Formula & Symmetry & Method & Result \\
\hline
tetragonal Zr2Rh2Cu2InAl & P-4m2 & DFT-r2SCAN & electric field gradient (EFG) Vzz at rhodium nuclei -1.12 ×10²¹ V/m²; EFG asymmetry parameter η at the Rh site 0.35; electric field gradient (EFG) Vzz at copper nuclei 0.77 ×10²¹ V/m²; EFG asymmetry parameter η at the Cu site 0.18; Cu NQCC (absolute value) 4.08 MHz; highest ν_NQR(Cu) 2.05 MHz \\
tetragonal FePdSi & P4/nmm & DFT-r2SCAN & electric field gradient (EFG) Vzz at silicon nuclei -1.06 ×10²¹ V/m²; EFG asymmetry parameter η at the Si site 0.00 \\
tetragonal Zn4GaAl4 & I4/mmm & DFT-r2SCAN & electric field gradient (EFG) Vzz at zinc nuclei 0.64 ×10²¹ V/m²; EFG asymmetry parameter η at the Zn site 0.72; Zn NQCC (absolute value) 1.88 MHz; highest ν_NQR(Zn) 0.523 MHz; electric field gradient (EFG) Vzz at gallium nuclei -2.35 ×10²¹ V/m²; EFG asymmetry parameter η at the Ga site 0.00 \\
MgRuP & P-62m & DFT-r2SCAN & electric field gradient (EFG) Vzz at magnesium nuclei -0.67 ×10²¹ V/m²; EFG asymmetry parameter η at the Mg site 0.78; Mg NQCC (absolute value) 3.21 MHz; highest ν_NQR(Mg) 0.881 MHz; electric field gradient (EFG) Vzz at ruthenium nuclei 8.87 ×10²¹ V/m²; EFG asymmetry parameter η at the Ru site 0.44 \\
monoclinic Yb2Cr2C3 & C2/m & DFT-r2SCAN & electric field gradient (EFG) Vzz at chromium nuclei -3.77 ×10²¹ V/m²; EFG asymmetry parameter η at the Cr site 0.92; Cr NQCC (absolute value) 13.7 MHz; highest ν_NQR(Cr) 7.74 MHz \\
trigonal Ag2Zn & P-3m1 & DFT-r2SCAN & electric field gradient (EFG) Vzz at silver nuclei -2.05 ×10²¹ V/m²; EFG asymmetry parameter η at the Ag site 0.00; electric field gradient (EFG) Vzz at zinc nuclei 2.98 ×10²¹ V/m²; EFG asymmetry parameter η at the Zn site 0.00; Zn NQCC (absolute value) 8.78 MHz; highest ν_NQR(Zn) 2.63 MHz \\
primitive tetragonal LuRh4B4 & - & DFT-r2SCAN & electric field gradient (EFG) Vzz at boron nuclei -0.45 ×10²¹ V/m²; EFG asymmetry parameter η at the B site 0.47; B NQCC (absolute value) 0.443 MHz; highest ν_NQR(B) 0.230 MHz \\
tetragonal Sr2ZnTe2F2 & P-4m2 & DFT-r2SCAN & electric field gradient (EFG) Vzz at strontium nuclei 3.05 ×10²¹ V/m²; EFG asymmetry parameter η at the Sr site 0.64; Sr NQCC (absolute value) 22.5 MHz; highest ν_NQR(Sr) 3.62 MHz; electric field gradient (EFG) Vzz at zinc nuclei -0.172 ×10²¹ V/m²; EFG asymmetry parameter η at the Zn site 0.00 \\
HfZrCo & Fddd & DFT-r2SCAN & electric field gradient (EFG) Vzz at hafnium nuclei -20.3 ×10²¹ V/m²; EFG asymmetry parameter η at the Hf site 0.98; Hf NQCC (absolute value) 1658 MHz; highest ν_NQR(Hf) 318 MHz; electric field gradient (EFG) Vzz at zirconium nuclei -7.29 ×10²¹ V/m²; EFG asymmetry parameter η at the Zr site 0.74 \\
monoclinic FeCoP2 & P2_1/m & DFT-r2SCAN & electric field gradient (EFG) Vzz at iron nuclei -2.33 ×10²¹ V/m²; EFG asymmetry parameter η at the Fe site 0.78; electric field gradient (EFG) Vzz at cobalt nuclei -1.40 ×10²¹ V/m²; EFG asymmetry parameter η at the Co site 0.46; Co NQCC (absolute value) 14.3 MHz; highest ν_NQR(Co) 2.99 MHz \\
triclinic CaSn2O5 & P-1 & DFT-r2SCAN & electric field gradient (EFG) Vzz at calcium nuclei -2.15 ×10²¹ V/m²; EFG asymmetry parameter η at the Ca site 0.25; Ca NQCC (absolute value) 2.12 MHz; highest ν_NQR(Ca) 0.452 MHz \\
NiSO4 & Pmn21 & r2SCAN+U & electric field gradient (EFG) Vzz at nickel nuclei 2.18 ×10²¹ V/m²; EFG asymmetry parameter η at the Ni site 0.18; Ni NQCC (absolute value) 8.56 MHz; highest ν_NQR(Ni) 4.30 MHz; electric field gradient (EFG) Vzz at sulfur nuclei -3.01 ×10²¹ V/m²; EFG asymmetry parameter η at the S site 0.06 \\
monoclinic CuNb2Se4S2 & C2/m & r2SCAN+rVV10 & electric field gradient (EFG) Vzz at copper nuclei 0.51 ×10²¹ V/m²; EFG asymmetry parameter η at the Cu site 0.11; Cu NQCC (absolute value) 2.72 MHz; highest ν_NQR(Cu) 1.36 MHz; electric field gradient (EFG) Vzz at niobium nuclei 5.16 ×10²¹ V/m²; EFG asymmetry parameter η at the Nb site 0.53 \\
orthorhombic Pd4AlSn & Pnma & DFT-r2SCAN & electric field gradient (EFG) Vzz at aluminum nuclei -0.75 ×10²¹ V/m²; EFG asymmetry parameter η at the Al site 0.03; Al NQCC (absolute value) 2.66 MHz; highest ν_NQR(Al) 0.797 MHz; electric field gradient (EFG) Vzz at tin nuclei 13.8 ×10²¹ V/m²; EFG asymmetry parameter η at the Sn site 0.35 \\
CaZnPF & P4/nmm & DFT-r2SCAN & electric field gradient (EFG) Vzz at calcium nuclei 1.17 ×10²¹ V/m²; EFG asymmetry parameter η at the Ca site 0.00; Ca NQCC (absolute value) 1.15 MHz; highest ν_NQR(Ca) 0.247 MHz; electric field gradient (EFG) Vzz at zinc nuclei -0.87 ×10²¹ V/m²; EFG asymmetry parameter η at the Zn site 0.00 \\
orthorhombic Y3AlGe2 & Pnma & DFT-r2SCAN & electric field gradient (EFG) Vzz at aluminum nuclei -1.52 ×10²¹ V/m²; EFG asymmetry parameter η at the Al site 0.32; Al NQCC (absolute value) 5.39 MHz; highest ν_NQR(Al) 1.59 MHz \\